The (110) face of NiPt2Fe (P4/mmm) (7.7 Å thick film) was studied in LDA, where its N(E) within ~0.2 eV of E_F equals 1.401 states/eV per atom, its electron spin polarization in an energy window around E_F equals -50.60 % and its highest spin moment of any atom equals 3.186 μB.
Within r²SCAN+SOC, a film with its surfaces parallel to the (11-20) planes of NbN (t ≈ 8 Å, outermost Nb atoms replaced with Zr) is found to have a N(E) within ~0.2 eV of E_F of 0.622 states/eV per atom.
Ni3In2Bi2 (C2/m) was studied in r2SCAN, where its N(E) within ~0.2 eV of E_F equals 0.474 states/eV per atom.
The (0001) face of CuAu2 (P-3m1) (19.9 Å thick film) was studied in PBEsol, where its N(E) within ~0.2 eV of E_F equals 0.292 states/eV per atom.